Calculated properties

r2SCAN gives the H–In complex (H_i–In_Sn) in rutile tin dioxide (in its lowest form at each charge) (remark: not checked against measurements) an algebraically smallest eigenvalue of Pij, the elastic dipole tensor, in the 0 charge state (positive if the crystal expands) of 4.6 eV, an intermediate eigenvalue of the elastic dipole tensor in charge state 0 (positive for lattice expansion) of 7.7 eV and a highest principal component of the elastic dipole tensor, P_max (charge state 0, positive for expansion of the host) of 10.7 eV. r2SCAN-D4//ωB97X-D3(BJ) gives the gas-phase dissociative electron attachment e⁻ + Ru(acac)(CO) → Ru(CO)⁻ + acac (acac: acetylacetonato) (remark: not checked against measurements) an Eth (thermochemical, 0 K) of 2.69 eV. r2SCAN+rVV10 predicts that a top Ga atom (originally bonded to 3 F and 2 O) carrying 2 CH3CN on fluorinated β-Ga2O3(010) with 11.6×10¹⁴ F/cm² (1.37 nm² cell) (remark: a state may be metastable; the surface is metastable, as it has a lower form) has a Bader charge of the Ga atom of 2.09 e, an overall QTAIM (Bader) charge of the ligands of 0.25 e, a Δz of the Ga atom (positive outward) of 0.21 Å, a shortest bond distance from the Ga atom to the surface of 1.84 Å and a no. of Ga-surface bonds left of 4. HSE06 predicts that the Cu–Al complex (Cu_i–Al_Si) in alpha-quartz silica (space group P3_221) (charge -1, spin 1/2, about C2 symmetry, nucleus: Al with 4 O at 1.69 to 1.75 Å, part of the defect, 2.7 Å from the atom with the most spin) (remark: this charge is never the stable one; the isotropic part lacks core polarization) has a principal ²⁷Al hyperfine coupling of smallest magnitude of 2.76 MHz, an intermediate-magnitude principal value of the ²⁷Al hyperfine tensor of 2.92 MHz and a largest-magnitude principal component of A(²⁷Al) of 3.58 MHz. PBEsol gives w-AlN:(Ti,C) with Ti substituting 4.17% of cations and C substituting 4.17% of anions (stress-free, one quasi-random Al46Ti2C2N46 cell, single domain) (remark: not checked against measurements) an e33 of 1.65 C m⁻², an e31 of -0.63 C m⁻², an e15 of -0.30 C m⁻² and a substrate-clamped piezoelectric coefficient (e31,f) of -1.17 C m⁻². LDA gives Li and Zr co-doped wurtzite GaN (4.17% and 8.33% of cation sites, respectively) (stress-free, one quasi-random Ga42Zr4Li2N48 cell, uniform polarization reversal through the layered hexagonal structure) (remark: not checked against measurements) a barrier height for polarization switching of 354.4 meV per formula unit, an energy difference between the reversed and initial states at fixed dopant positions of -0.6 meV per formula unit and a spontaneous polarization Ps (half the switched charge along c) of 131.1 μC/cm2. PBE0-D3(BJ) predicts that the gas-phase reaction NF2Cl → NF2 + Cl has a N-Cl bond length to the leaving ligand in the reactant of 1.753 Å, a cumulative Wiberg-Mayer bond order of the leaving ligand to the remaining fragment of 1.00, a relaxed bond force constant k_relaxed for the bond that dissociates of 230 N/m, a net Bader charge on the leaving group in the reactant of 0.09 e and a ΔE_elec for dissociation into unrelaxed fragments of 152 kJ/mol. r2SCAN + T-matrix and Boltzmann transport gives N incorporated on the O sublattice in cubic indium oxide (charge +3, 2 unpaired electrons, N relaxed off the site, no free-carrier scattering, 1e20 defects/cm³) (remark: this method missed its lab check on dopants that give free carriers; leaves out scattering by the defect's spin or reorientation; rough, as an atom is too loosely held to be harmonic) an avg. phonon-defect scattering rate (ΔM only, f = 0.5 THz) of 4.6e-06 ns⁻¹, an avg. phonon-defect scattering rate (ΔM only, f = 1 THz) of 7e-05 ns⁻¹, an avg. phonon-defect scattering rate (ΔM only, f = 1.5 THz) of 0.00034 ns⁻¹, an avg. phonon-defect scattering rate (ΔM only, f = 2 THz) of 0.0010 ns⁻¹, an avg. phonon-defect scattering rate (ΔM only, f = 3 THz) of 0.0037 ns⁻¹ and an avg. phonon-defect scattering rate (ΔM only, f = 4 THz) of 0.0046 ns⁻¹. PBEsol gives cubic gallium arsenide (space group F-43m) (in shear on (111) along [-1-12], other stresses relaxed) a true shear stress at a shear strain of 1.4% of 0.51 GPa, a true shear stress at a shear strain of 3.5% of 1.30 GPa, a true shear stress at a shear strain of 7% of 2.71 GPa, a true shear stress at a shear strain of 10.5% of 4.17 GPa, a true shear stress at a shear strain of 14% of 5.61 GPa and a true shear stress at a shear strain of 17.5% of 6.85 GPa. HSE06 on r2SCAN geometries gives an O atom (bonded to 2 Ga and 1 Zn; 2.61 Å from the defect) at interstitial H (charge +1; as a hydroxyl; nearest metals Ga at 2.3 Å, Zn at 2.4 Å, Ga at 2.5 Å, Ga at 2.9 Å and In at 3.3 Å) in a-InGaZnO (In:Ga:Zn = 2:1:2) (remark: such values missed their lab check; a learned potential made the glass; includes a lasting rearrangement of the glass) a C_Q(¹⁷O) of 5.33 MHz. rev-vdW-DF2 gives CH3N(CH)NH2 on Ni(111) a minimum bond length from adsorbed-species carbon to surface nickel of 1.94 Å, a minimum bond length from adsorbed-species nitrogen to surface nickel of 2.01 Å, a longest C-N bond length in the adsorbate of 1.45 Å and a N–N bond distance in the adsorbate of 1.42 Å. optB88-vdW//rev-vdW-DF2 predicts that dissociation of adsorbed CH2C into adsorbed CHC and an adsorbed H atom on Ni-terminated δ-Ni2Si(100) (axes b < a < c) (remark: not checked against measurements) has a reaction energy at infinite separation of the adsorbed species of 0.60 eV. r2SCAN gives the vacancy–B complex (Vac_Si–B_Si) in 4H-silicon carbide (in the lowest form on its migration path) (remark: a rival form or path lies close; the supercell may bias an open shell's anisotropy; not checked against measurements) an algebraically smallest eigenvalue of Pij, the elastic dipole tensor, in the 0 charge state (positive if the crystal expands) of -35.7 eV, an intermediate eigenvalue of the elastic dipole tensor in charge state 0 (positive for lattice expansion) of -14.9 eV and a highest principal component of the elastic dipole tensor, P_max (charge state 0, positive for expansion of the host) of -6.5 eV. LC-ωPBE-D3(BJ)/SMD//B3LYP-D4 gives hydrolytic Si–O bond scission of Si(CH3)3-OSi(CH3)3 by H3O⁺ in aqueous acid (3 further explicit waters, etchant at 1 mol/L, direct path with no adduct) (remark: this method missed its lab check; the change with temperature is unreliable; a structure keeps a stray imaginary mode; probably too high, as the hydronium must stay beside the bond) a log10 of the Eyring rate constant per bond (s⁻¹) at 80 °C and 1 M etchant of -1.5 and a log10 of the Eyring rate constant per bond (s⁻¹) at 160 °C and 1 M etchant of -0.3. transition-state theory on HSE06-D3(BJ)//r2SCAN+rVV10 predicts that the ligand transfer F* + SiHCl(CH3)2 → Cl* + SiHF(CH3)2, which hands Cl to the added Zr atom (originally bonded to 6 F) on β-ZrF4(100) with one extra ZrF4 unit (1.54 nm² cell) (remark: r2SCAN+rVV10 missed its lab check on barriers; a lower path may exist) has a lg(r/s⁻¹) per free surface site at 150 °C, starting from the gas at a pressure of 1 Torr of -1.7, a lg(r/s⁻¹) per free surface site at 250 °C, starting from the gas at a pressure of 1 Torr of -1.4, a lg(r/s⁻¹) per free surface site at 350 °C, starting from the gas at a pressure of 1 Torr of -1.2, a log10 k (k in s⁻¹) at 150 °C, starting from the adsorbed state of 3.4, a log10 k (k in s⁻¹) at 250 °C, starting from the adsorbed state of 5.0 and a log10 k (k in s⁻¹) at 350 °C, starting from the adsorbed state of 6.1. rev-vdW-DF2 predicts that the elementary step CH3C(CH3)N* + * → CH3C(CH2)N* + H* on Mo(321) (remark: this method missed its lab check) has a reaction barrier measured from the adsorbed reactant of 0.14 eV.